crystal  symmetry  case  method  remark  result
wurtzite AlN  -  Hf-vacancy pair (Hf_Al–V_Al), charge -2, atom: N with 2 Al at 1.80 Å and 1 Hf at 1.93 Å, 1.9 Å from the defect  r2SCAN  -  Bader charge of N (ground state) -2.03 e; change in the Bader charge of N (from the perfect crystal) 0.37 e
substitutional Bi on the Ru site in amorphous Ru80P20  -  mean over sites  r2SCAN  a learned potential made the glass  Bader charge of Bi 0.49 e; Bader volume of Bi 17.5 Å³; magnetic moment of Bi 0 μB; distance from Bi to its nearest atom 2.65 Å
zinc-blende GaAs  -  Si-vacancy pair (Si_As–V_Ga), charge -1, spin 1/2, about Cs symmetry, nucleus: Ga with 4 As at 2.45 to 2.47 Å, 2.46 Å from the atom with the most spin  HSE06  this charge is never the stable one; the isotropic part lacks core polarization  isotropic ⁶⁹Ga hyperfine coupling a -48.1 MHz; axial ⁶⁹Ga hyperfine coupling b (A∥ = a + 2b) 2.76 MHz
HfO2  Pca21  Ti-H pair (Ti_Hf–H_i), charge +2, spin 1/2, about C1 symmetry, nucleus: O with 3 Hf at 2.01 to 2.20 Å, 4.97 Å from the atom with the most spin  HSE06  the electron may be partly the host's own  net p spin on the atom (in its PAW sphere) 0.016 electrons
In2O3 in the amorphous phase  -  O atom (of a hydroxyl; neighbours In at 2.14 Å (which has 5 O), In at 2.27 Å (6 O), In at 2.42 Å (6 O); H at 1.015 Å; 1.02 Å from the defect) at interstitial H (charge +1; as a hydroxyl; nearest metals In at 2.5 Å, In at 2.6 Å, In at 2.7 Å, In at 2.8 Å and In at 2.9 Å), 1 eV broadening, energy scale calibrated to ZnO's measured peak  r²SCAN with half a core hole  such values missed their lab check; a learned potential made the glass  onset of the O K-edge absorption (where the cross-section reaches 0.25 Mb) 533.10 eV; centroid of the O K-edge absorption (over 528 to 548 eV) 539.58 eV; peak energy of the O K-edge absorption (1st of 2 peaks) 535.1 eV; peak energy of the O K-edge absorption (2nd of 2 peaks) 540.0 eV
chlorine-on-oxygen substitutional defect in amorphous indium-gallium-zinc oxide (In:Ga:Zn molar ratio of 10:1:1)  -  charge +1, as a chloride ion, with Cl bonded to Ga at 2.27 Å, Zn at 2.45 Å  r2SCAN  a learned potential made the glass  highest harmonic wavenumber of the defect's atoms, with the host held 292 cm-1; Bader charge of that Cl -0.64 e
Si(100) slab with I surface coverage of 10.2 atoms per square nanometre, built from the bare p(2×2) surface with buckled dimers  -  1.18 nm² cell  rev-vdW-DF2//r²SCAN+rVV10  a rebuilt layer, which a real surface needn't reach; r2SCAN+rVV10 missed its lab check on level shifts  shift of the vacuum level from the unmodified surface (against the potential deep in the slab) 0.25 eV
the reaction 1/2 [RhCl(CO)2]2(g) + 1/2 H2O2(g) → Rh(s) + 2 CO(g) + 1/2 O2(g) + HCl(g)  -  -  rev-vdW-DF2  this method missed its lab check, putting depositions too far uphill  electronic reaction energy 2.37 eV; reaction free energy with each gas at 1 bar (200 °C) 0.50 eV; reaction free energy with each gas at 1 bar (300 °C) 0.16 eV; reaction free energy with each gas at 1 bar (400 °C) -0.17 eV
NbSi2  P6222  O trapped at a vacancy of Si, O next to 1 Si, including the vacancy's formation, O taken from O2 gas, removed Si referred to the pure element  RPBE on rescaled r²SCAN geometries  not checked against measurements  solution energy (without zero-point energy) 0.80 eV; solution energy (with zero-point energy from r2SCAN) 0.83 eV
otherwise Cl-passivated Si(001)-2×1 surface with rebonded SB steps  -  reaction H* + H* → H2(g) (recombinative desorption) at two neighbouring rebonded atoms at a step's foot (Si-H and Ge-H), 4.73 nm² cell  r²SCAN+rVV10  this method missed its lab check on barriers  activation barrier 2.00 eV; reverse barrier (from the adsorbed products) 0.03 eV; overall barrier (largest rise from any state to a later one, desorption included) 2.02 eV
amorphous indium zinc oxide with an atomic In:Zn ratio of 1:3  -  O atom (bonded to 1 In and 3 Zn; 3.44 Å from the defect) at an O vacancy holding two H (charge +2; as one H on metal and a hydroxyl; the missing O was bonded to 1 In and 3 Zn; nearest metals In at 1.9 Å, Zn at 2.2 Å, Zn at 2.2 Å, Zn at 2.3 Å and In at 3.3 Å)  r2SCAN  not checked against measurements; a learned potential made the glass; without the cell's charged background, about 0.2 eV higher per unit of positive charge; with the core hole its sign may differ  initial-state O 1s binding-energy shift (relative to its element's mean in the defect-free film) 0.17 eV; initial-state O 1s binding-energy shift (relative to the same atom without the defect) 0.35 eV
Ge vacancy near the SiO2/Si0.5Ge0.5(001) interface (Si0.5Ge0.5 strained to Si)  -  9.0 Å into the Si0.5Ge0.5 from interface 2, at a site bonded to 2 Ge + 2 Si  r2SCAN  one site in one model; one charge is only metastable; a nearby site is lower; a lower state of another sort isn't counted; the defect moves or rebonds away from this site; not converged with the cell's size; the same calculation in HSE06 missed its lab check  transition level above valence band of Si0.5Ge0.5 (-2/-3) 0.81 eV